Calculated properties

Cl on O's site in amorphous InGaZnO4 of low density (5.24 g/cm³), at an O site originally bonded to Ga at 1.81 Å, Ga at 1.86 Å, Zn at 2.00 Å
functional: r²SCAN
remark: a learned potential made the glass; not checked against measurements; one site in one model; a lower form exists
Fermi level, counted upwards from the conduction band minimum, at which the ion takes two electrons and parts into a neutral O vacancy and a distant ion (charge +1): 0.56 eV